First-principles data

formula; symmetry; method; Debye temperature Θ_D from the average sound velocity [K]
orthorhombic Ga2BAs2Sb; Imm2, #44; PET-MAD-S 1.6 (machine-learned potential); 377.5
orthorhombic Hf3CuC; Cmcm, #63; DFT (PBEsol); 337.4
Mg2PbS3; P-3m1; DFT (PBEsol); 353.6
monoclinic CaYS2; C2/m, #12; HSE06 hybrid DFT; 446.1
monoclinic Sr2CaTaO6; C2/m, #12; SevenNet-0 (machine-learned potential); 363.4
monoclinic FrRbK2Br4; P2/m, #10; DFT (PBEsol); 132.6
monoclinic Sn4Si9C; Cm, #8; PET-OMat-S (machine-learned potential); 361.5
cubic VMnCoSi; F-43m, #216; DFT (PBEsol); 539.7